Simulation summary

Formula, Symmetry, System, Theory, Remark, Result, experimental value
ZnGeN2, R-3m, -, DFT (PBEsol), -, hole conductivity effective mass (directional harmonic mean) 0.623 m₀; arithmetic mean of the Voigt and Reuss shear moduli 102.5 GPa; VRH-averaged elastic modulus E 265.5 GPa; C11 444.5 GPa; C12 128.6 GPa, -
ZrHf3O8, #1, shear strain of +4.5% between the [010] and [001] directions, DFT (PBE), -, hole conductivity effective mass (directional harmonic mean) 2.386 m₀, -
SbFeO3, R3m, -0.75% uniaxial strain along [0001], r²SCAN+rVV10, -, hole conductivity effective mass (directional harmonic mean) 1.429 m₀; highest spin moment of any atom 3.972 μ_B, -
ScLaF6, #10, -, SCAN, doubtful, hole conductivity effective mass (directional harmonic mean) 5.334 m₀, -
SnS2, -, "sheet, +4% biaxial strain in its plane", DFT (PBE), -, hole conductivity effective mass (directional harmonic mean) 1.890 m₀; strain energy E_s 30.84 meV/atom; average in-plane stress (tensile positive) 2.890 N/m, -
Sn2SeTe, -, "sheet, +3% biaxial strain in its plane", DFT (PBEsol), "doubtful: the k-points may have missed a band edge, or a crossing of bands", hole conductivity effective mass (directional harmonic mean) 0.085 m₀, -
hexagonal lanthanum(III) oxide, -, -1% axial strain in the [0001] direction, r²SCAN+D3(BJ), doubtful, hole conductivity effective mass (directional harmonic mean) 1.931 m₀, -
YAgCs2Cl6, #225, -, DFT (PBEsol), -, hole conductivity effective mass (directional harmonic mean) 0.921 m₀, -
titania, #152, -, DFT (PBE), doubtful, hole conductivity effective mass (directional harmonic mean) 1.724 m₀, "TiO2 (anatase, I41/amd): hole mass = 0.8 m_e (298 K)"
chromium disilicide, #181, +1.2% axial strain in the [0001] direction, r2SCAN meta-GGA, -, hole conductivity effective mass (directional harmonic mean) 1.171 m₀; strain energy E_s 2.059 meV/atom; axial stress under uniaxial loading (tensile positive) 4.670 GPa, "unstrained CrSi2 (C40, P6222): hole mass = 3.2 m_e (density-of-states)"
Ga2InScS6, #146, -, WC, -, hole conductivity effective mass (directional harmonic mean) 0.895 m₀, -
GeSiN2O, #9, "biaxial ε_∥ = +1%, (100) plane", DFT-LDA, doubtful, hole conductivity effective mass (directional harmonic mean) 4.498 m₀, -
MgCd2S3, #156, -, r2SCAN meta-GGA, -, hole conductivity effective mass (directional harmonic mean) 0.453 m₀, -
SnSiO4, #65, "+2% equibiaxial strain in (001), other strain components zero", DFT (PBEsol), -, hole conductivity effective mass (directional harmonic mean) 1.398 m₀; strain energy E_s 11.26 meV/atom; average in-plane stress (tensile positive) 9.159 GPa, -
lanthanum scandate, #12, P = 9 GPa, DFT-LDA, doubtful, hole conductivity effective mass (directional harmonic mean) 2.343 m₀, -
H2Mg2SiO5, Imm2, +1% biaxial strain in the (001) plane, DFT (PBEsol), doubtful, hole conductivity effective mass (directional harmonic mean) 6.436 m₀, -